crystal, system, theory, remark, result
CH3OH + Cl → CH3O + HCl reaction with all species adsorbed on W(110), -, harmonic transition-state theory on RPBE//rev-vdW-DF2, -, "log10(kf/s⁻¹) at 200 °C, per site at unit coverages 2.4; log10(kf/s⁻¹) at 300 °C, per site at unit coverages 4.6; log10(kf/s⁻¹) at 400 °C, per site at unit coverages 6.1; log10 of the reverse rate coefficient in s⁻¹ per surface site at 300 °C, for unit coverages of the reacting species 11.4"
clean CoSi2(111) surface with Si–Co–Si trilayer termination, "O atom (bonded to 2 Si of the surface; one of 2 alike) of reacted O2 (split into 2 × O (on Si)), surface coverage 0.91 nm⁻²", RPBE ΔSCF on r2SCAN+rVV10 geometries, not checked against measurements; other products may be lower, work-function-corrected O 1s binding energy shift vs. O with 2 bonded H neighbours in H2O vapour (Φ of the adsorbate-free surface added) -4.66 eV
Ni(CH3CH(CH3)NCHCHNC(CH3)CH3)(iPr-dad) adsorbed on Al/Ni-terminated NiAl(110), "iPr-dad: 1,4-diisopropyl-1,4-diazabutadiene", rev-vdW-DF2, this method missed its lab check, "formation energy ΔEf with respect to solid nickel and gaseous CH4, NH3 and H2 13.81 eV"
As substituting for Si at the coincidence interface of C54 TiSi2(001) with two sheets of graphene, "most stable site, one solute atom per 0.59 nm², matched at 1:4 surface cells, rotated by 0.1°, graphene strained by -2.8% and -3.4%, with a the shortest axis and c the longest", r2SCAN+rVV10, "an idealized interface, with no sites tried inside the graphene", r_min(As–Si) measured from the solute 2.45 Å; r_min(As–Ti) measured from the solute 2.52 Å; r_min(As–C) measured from the solute 3.24 Å; q_Bader of the As solute -0.88 e; Voronoi volume of the As solute 19.3 Å^3
beta-Si3N4, "point defect V_N, charge +2, spin 1/2, on the N site with 3 Si at a mean 1.73 Å, about Cs symmetry, nucleus: Si with 3 N at 1.68 Å, 3.49 Å from the atom with the most spin", DFT-HSE06, this charge is never the stable one, N↑ − N↓ in the atom's Voronoi cell 0.207 electrons; s-projected spin magnetization within the atom's PAW sphere 0.010 electrons; integrated p spin density inside the atomic PAW sphere 0.035 electrons; Nd↑ − Nd↓ in the atom's PAW sphere 0.011 electrons
surface reaction C2H5_ads → CH3CH_ads + H_ads on single-crystal Mo(110), -, optB88-vdW//rev-vdW-DF2, the same calculation in rev-vdW-DF2 missed its lab check, Ea from the adsorbed reactant 0.63 eV
F interstitial in amorphous In-Ga-Zn-O (In:Ga:Zn = 1:1:4), "fluoride when the charge is -1, with F bonds of 2.05 Å to Zn, 2.14 Å to In and 2.18 Å to a second Zn, Fermi level at the CB minimum, μ_F taken from ½F2", HSE06 (relaxed in HSE06), a learned potential made the glass; not checked against measurements; one site in one model; includes a lasting rearrangement of the glass, "E_form, charge state -1 -3.18 eV"
clean Co(0001), "Cl atom (in Cl2MoO; bonded to Mo, and to Co of the surface) of the adsorbed product of the step MoO2Cl2 → MoOCl2* + O*, surface coverage 1.19 nm⁻²", PBEsol ΔSCF on r2SCAN+rVV10 geometries, not checked against measurements; the product may have lower forms, Cl 2p3/2 core-electron binding energy shift (ΔCEBE) relative to Cl bound to Mo in an isolated MoO2Cl2 molecule once the adsorbate-free substrate's work function is added -2.66 eV